Simulation summary

- baddeleyite-type HfO2, defect pair of a Ti-for-Hf substitution and N at an interstitial site, total magnetization (μB): 1 for q = +2, 0 for q = +1: HISS (remark: a lower electronic state was found; the host also self-traps holes; such barriers missed their lab check, and real ones can be far lower) classical capture barrier from the configuration-coordinate curves (hole capture at charge +1) 0.07 eV, Marcus capture barrier (hole capture at charge +1) 0.01 eV
- lone lithium (Li) atom on free-standing pristine monolayer 1H-WSe2, lattice stretched 2% in both in-plane directions: r²SCAN+rVV10 (remark: not checked against measurements) barrier to pass through the sheet from where it lands 2.68 eV
- diffusion of the pair of substitutional Mg and a vacancy on Si sites along the (011) twin boundary in MnP-type NiSi: RPBE (remark: not checked against measurements) segregation energy from the same defect in bulk NiSi (negative if bound) -0.35 eV
- amorphous In-Ga-Zn oxide (In:Ga:Zn = 2:3:1), Zn atom (bonded to 3 O; to 4 O without the defect; 2.92 Å from the defect) at an O vacancy (charge 0; the missing O was bonded to 2 Ga and 1 Zn; nearest metals Ga at 0.9 Å, Ga at 2.0 Å, Zn at 2.2 Å, Zn at 2.9 Å and Ga at 3.2 Å): r²SCAN (remark: not checked against measurements; a learned potential made the glass; includes a lasting rearrangement of the glass; with the core hole its sign may differ) initial-state Zn 1s binding-energy shift (relative to its element's mean in the defect-free film) 0.18 eV, initial-state Zn 1s binding-energy shift (relative to the same atom without the defect) 0.29 eV
- HCOOH* dissociation to HCOO* + H* on F/Rh(111) with 9.9 F atoms/nm², A = 1.01 nm²: r²SCAN+rVV10//rev-vdW-DF2 (remark: not checked against measurements; the slab's lower magnetic state isn't used) reaction energy (each species adsorbed separately) 0.47 eV
- oxidation of the Si-Si bond in the silicon cluster model Si(OH)3-SiH(SiH3)2 by H2O2 in aqueous solution, microsolvated by 3 additional H2O, c(etchant) = 1 mol/L, oxidation in multiple steps: LC-ωPBE-D3(BJ)/SMD//B3LYP-D4 (remark: this method missed its lab check) Gibbs energy of the reactant complex relative to the separated reactants (25 °C) 20.6 kJ/mol, Gibbs energy of the first intermediate relative to the separated reactants (adduct, 25 °C) 78.3 kJ/mol, Gibbs energy of the second transition state relative to the separated reactants (H transfer, 25 °C) 79.9 kJ/mol, Gibbs energy of the second intermediate relative to the separated reactants (adduct, 25 °C) 61.0 kJ/mol, Gibbs energy of the third transition state relative to the separated reactants (Si-O forms, Si-Si breaks, O-O breaks and 2 H transfers, 25 °C) 125.3 kJ/mol, Gibbs energy of the product complex relative to the separated reactants (25 °C) -503.8 kJ/mol
- clean α-Al2O3(0001) surface, ordered monolayer of the carboxylic acid C8H8O2 (R-COOH → RCOO* + H*, R = benzyl, H* on a surface anion), molecules packed at 5.11 per nm², 2 to a cell: r²SCAN+rVV10 on rev-vdW-DF2 geometries (remark: this kind of calculation missed its lab check; such changes were mostly too negative; includes a rearrangement of the surface) change in work function on coating (the step in the vacuum level, with no band bending) -0.78 eV
- amorphous SiO2 slab bearing 4.1 OH per square nanometer of surface, band of the Si-O stretch of O bonded to Hf and Si (mixed with the Si-O stretch of OH bonded to Si; the lower in wavenumber of 2 such; one mode per cell) at the reacting site before the step (O)2Hf(NEtMe)2* + H2O → (O)2Hf(NEtMe)(OH)* + HNEtMe (earlier: Hf(NEtMe)4 binds at O-H and loses NEtMe as HNEtMe, then the grafted group loses NEtMe as HNEtMe to another O-H), simulation cell of 1.5 nm²: r²SCAN+rVV10 (remark: not checked against measurements; one small patch, and a learned potential made the glass) infrared intensity (per cell, field normal to the surface) 52 km/mol
- bixbyite In2O3, defect pair of H at an interstitial site and interstitial O, spin-polarized, total moment 1 μB at charge state +2 and 0 μB at charge state +1, not the lowest-energy structure but a metastable one at charge state +1: HISS (remark: the pair isn't bound at some charges; such barriers missed their lab check, and real ones can be far lower) classical capture barrier from the configuration-coordinate curves (electron capture at charge +2) 0.09 eV, Marcus capture barrier (electron capture at charge +2) 0.13 eV
- cleavage of SiH4* into SiH3* + H* on a NbSi2(10-12) slab terminated by Si and pre-covered by 3.9 N(CH3)2 per nm², A = 1.53 nm²: optB88-vdW//rev-vdW-DF2 (remark: the same calculation in rev-vdW-DF2 missed its lab check on clean surfaces' barriers; the layer rearranges into a higher form than its reference, and a lower one may exist; any barrier to entering the layer is left out) energy of the transition state relative to the gas-phase reactant -0.14 eV
- a-InGaZnO4 at a low density of 5.53 g/cm³, O atom (neighbours Ga at 1.86 Å (which has 4 O), In at 2.10 Å (4 O), In at 2.12 Å (5 O); 2.66 Å from the defect) at an O vacancy holding one H (charge 0; as H on metal; the missing O was bonded to 1 In, 1 Ga and 1 Zn; nearest metals Ga at 1.7 Å, Zn at 2.2 Å, In at 2.3 Å, Ga at 2.8 Å and Ga at 3.3 Å): HSE06 on r²SCAN geometries (remark: not checked against measurements; a learned potential made the glass; it may ionize in a larger cell; this form is never the stable one in HSE06) isotropic ¹⁷O hyperfine coupling -88.0 MHz, principal ¹⁷O hyperfine value (smallest in size) -75.0 MHz, principal ¹⁷O hyperfine value (middle in size) -76.0 MHz, principal ¹⁷O hyperfine value (largest in size) -114 MHz
- amorphous In-Ga-Zn-O (In:Ga:Zn = 1:4:1), Ga atom (bonded to 5 O at 1.86 to 2.04 Å) (the higher in coupling of 2 such), defect-free, melt-quenched sample 4: LAK on r²SCAN geometries (remark: such values missed their lab check; a learned potential made the glass) quadrupole coupling C_Q of ⁷¹Ga 21.8 MHz